Computed values

Calculations on K3NpZr2Te6 (P-1) with r2SCAN+rVV10 yield a states at the Fermi level per eV per atom of its element (Np 6d) of 0.45, a states at the Fermi level per eV per atom of its element (Np 5f) of 0.10, a states at the Fermi level per eV per atom of its element (Zr 4d) of 1.17, a states at the Fermi level per eV per atom of its element (Te 5s) of 0.002 and a states at the Fermi level per eV per atom of its element (Te 5p) of 0.059.
With r2SCAN meta-GGA, we obtain for EuCoSiN (P4/nmm) a field gradient Vzz (Co) of 0.56 ×10²¹ V/m², a field gradient's asymmetry (Co) of 0.00, a quadrupole coupling size (Co) of 5.69 MHz, a highest NQR line (Co) of 1.22 MHz, a field gradient Vzz (Si) of -2.49 ×10²¹ V/m² and a field gradient's asymmetry (Si) of 0.00.
With r2SCAN + SOC, we obtain for RbMoO2(AsO4) (Fddd) a valence spin splitting of 0.00 meV, a valence spin splitting coefficient α of 0.00 eV Å, a conduction spin splitting of 0.00 meV and a conduction spin splitting coefficient α of 0.00 eV Å.
Calculations on PZT 50/50 (I4mm) with r2SCAN meta-GGA yield a hole mass (in the ab plane) of 0.47 m_e and a hole mass (along c) of 1.1 m_e.
With r2SCAN meta-GGA, we obtain for HfRh2Sn2 (Pmmn) a mean Bader charge (Hf) of 1.71 e, a mean Bader charge (Rh) of -1.16 e and a mean Bader charge (Sn) of 0.31 e.
Calculations on MgMnV2O6 (C2/c) with r2SCAN+U yield an electron density of states mass of 5.6 m_e, an effective density of conduction states at 300 K of 3.4e+20 per cm³, a distance to the next conduction band of its spin of 0.00 eV, a distance to the conduction bottom of the other spin of 0.92 eV, a hole mass of 2.7 m_e and a hole density of states mass of 2.4 m_e.
Calculations on CmVO3 (Pnma) with r2SCAN+U yield a volume of 11.8 Å³ per atom.
Calculations on NbV3C2As2 (P3m1) with r2SCAN meta-GGA yield an elastic constant (C11) of 347 GPa, an elastic constant (C12) of 122 GPa, an elastic constant (C13) of 159 GPa, an elastic constant (C33) of 355 GPa, an elastic constant (C44) of 173 GPa and an elastic constant (C14) of -6.3 GPa.
With r2SCAN+rVV10, we obtain for Sr2Te2S5 (P-1) an elastic constant (C45) of 0.0 GPa, an elastic constant (C46) of 0.0 GPa and an elastic constant (C56) of 4.6 GPa.
Calculations on La6RuIr2Br3 (C2/m) with r2SCAN+rVV10 yield a mean Bader basin volume (La) of 24.3 Å³, a mean Bader basin volume (Ru) of 30.6 Å³, a mean Bader basin volume (Ir) of 32.9 Å³ and a mean Bader basin volume (Br) of 35.9 Å³.
With r2SCAN meta-GGA, we obtain for CsSbO3 (R-3) an energy of formation of -1.71 eV per atom.
With r2SCAN+rVV10, we obtain for Ba2Ca3Sb4 (P2_1/c) an elastic constant (C46) of 0.8 GPa.
With r2SCAN+rVV10, we obtain for BaGdAuSe3 (Cmcm) a hole mass (along a) of 0.32 m_e, a hole mass (along c) of 1.1 m_e and a hole mass (along b) of 1.4 m_e.
Calculations on orthorhombic beryllium silicon nitride with r2SCAN meta-GGA yield a mean Bader charge (Be) of 1.73 e, a mean Bader charge (Si) of 3.18 e and a mean Bader charge (N) of -2.45 e.
Calculations on Cs3Ga2F9 (P6_3/mmc) with r2SCAN meta-GGA yield a mean Bader charge (Cs) of 0.94 e, a mean Bader charge (Ga) of 2.16 e and a mean Bader charge (F) of -0.79 e.
Calculations on Mg2Ni3Ga (P6_3/mmc) with r2SCAN meta-GGA yield a mean Bader basin volume (Mg) of 5.8 Å³, a mean Bader basin volume (Ni) of 17.7 Å³ and a mean Bader basin volume (Ga) of 16.3 Å³.